{"formula": "AsRuTi", "sg": "P-62m", "xc": "MS-PBEl", "computed bandgap energy [eV]": 0.00}
{"formula": "Rb2TiCl6", "sg": "P-3m1", "xc": "r2SCAN meta-GGA", "formation energy from the elements [eV per atom]": -2.10, "measured": "Rb2TiCl6 (Fm-3m): formation enthalpy -1767 kJ/mol"}
{"formula": "post-perovskite magnesium metagermanate", "sg": "Cmcm", "case": "+2% biaxial strain parallel to (010)", "xc": "r2SCAN meta-GGA", "a-axis lattice constant [angstrom]": 2.866, "unit-cell parameter b [angstrom]": 9.265, "length of lattice vector c [angstrom]": 7.069, "volumetric mass density [g cm⁻³]": 5.129, "mean nearest-neighbour (NN) spacing [angstrom]": 1.944, "shortest Ge nearest-neighbour distance [angstrom]": 1.921, "measured": "unstrained MgGeO3 (ilmenite, R-3): density 4.97 g/cm³"}
{"formula": "CdHgS2", "sg": "Pmc21", "xc": "HSE06 hybrid DFT", "computed bandgap energy [eV]": 1.29}
{"formula": "C6MoTi3Zr2", "sg": "P4/mmm", "xc": "GAM", "formation energy from the elements [eV per atom]": -0.04}
{"formula": "H2S3SeY2", "sg": "Pm", "case": "ε_[010] = +1.5%, uniaxial", "xc": "r²SCAN+D3(BJ)", "remark": "without LO-TO splitting", "highest-frequency Γ mode without LO–TO splitting [cm-1]": 2647}
{"formula": "LaRuCuB2", "sg": "I-4m2", "xc": "r2SCAN meta-GGA", "volumetric mass density [g cm⁻³]": 7.367, "mean nearest-neighbour (NN) spacing [angstrom]": 2.303, "a-axis lattice constant [angstrom]": 3.640, "length of lattice vector c [angstrom]": 11.06, "average distance from the Cu site to its 4 nearest neighbors [angstrom]": 2.108}
{"formula": "face-centered cubic gold", "xc": "v2-sregTM", "computed bandgap energy [eV]": 0.00, "measured": "band gap 0 eV (a metal, no gap)"}
{"formula": "C4CaN4PbS4", "sg": "C2", "xc": "r²SCAN+SOC", "volume [A^3/atom]": 18.2}
{"formula": "FO3SeY", "sg": "P21/m", "case": "ε_[100] = -1.5%, uniaxial", "xc": "r2SCAN meta-GGA", "volume [A^3/atom]": 16.6}
{"formula": "Mo4Cu", "sg": "P-1", "xc": "EAM (force field)", "highest zone-center phonon frequency of the computed cell [cm-1]": 274.6}
{"formula": "SnPb4SeTe4", "sg": "C2/m", "case": "+1% uniaxial strain along [001]", "xc": "MACE-MPA-0 (machine-learned potential)", "volume [A^3/atom]": 33.9}